DFT results

Cl-adsorbed diamond(100) (θ = 15.8 Cl/nm², clean starting surface: 2×1, symmetric dimers), 1.01 nm² surface cell; r2SCAN+rVV10 (remark: a rebuilt layer, which a real surface needn't reach; r2SCAN+rVV10's magnetism here may be an artefact); average Bader charge, before surface modification, on surface C atoms that receive 1 added Cl 0.01 e; mean QTAIM (Bader) atomic charge of surface C in the modified surface, 1 added Cl attached 0.12 e; initial mean bond distance to back-bonded C neighbours, intact bonds, for surface C that takes up 1 added Cl 1.511 angstrom; post-modification average C–C back-bond distance (unbroken bonds) at surface C sites with 1 added Cl 1.533 angstrom
GaN(0001) with 75% of the surface Ga atoms terminated by OH and 25% by H2O, after adsorption of 3.8 HCl/nm², 1.05 nm² surface cell; r2SCAN+rVV10 (remark: a rebuilt layer, which a real surface needn't reach; the polar slab has an unscreened field; the starting surface has a lower form); mean Bader charge of lifted surface Ga bonded to 1 Cl from the added atoms, before modification 1.74 e; ⟨q_Bader⟩ after modification, lifted surface Ga bonded to 1 added Cl 1.94 e; average pre-modification Ga–N bond distance over the unbroken backbonds of lifted surface Ga coordinated to 1 added Cl 1.945 angstrom; mean interatomic distance r(Ga–N) in the modified structure for intact back bonds of outward-displaced surface Ga coordinated by 1 added Cl 2.028 angstrom
α-quartz SiO2(0001) with 9.7 F per nm², after replacing 0.7 O per nm² by 2 F each, 1.44 nm² surface cell; r2SCAN+rVV10; average Bader charge, before surface modification, on surface Si atoms that receive 1 added F 3.37 e; mean QTAIM (Bader) atomic charge of surface Si in the modified surface, 1 added F attached 3.38 e; average backbond length to O before the modification for surface Si bound to 1 of the added F (intact backbonds only) 1.610 angstrom; mean Si–O back-bond length after modification, intact back bonds of surface Si bonded to 1 added F 1.603 angstrom
initially bare 4H-SiC(11-20), after adsorbing 14.9 H per nm², 1.07 nm² cell; r2SCAN+rVV10; average Bader charge, before surface modification, on surface Si atoms that receive 1 added H 2.75 e; mean QTAIM (Bader) atomic charge of surface Si in the modified surface, 1 added H attached 2.88 e; average backbond length to C before the modification for surface Si bound to 1 of the added H (intact backbonds only) 1.792 angstrom; mean Si–C back-bond length after modification, intact back bonds of surface Si bonded to 1 added H 1.870 angstrom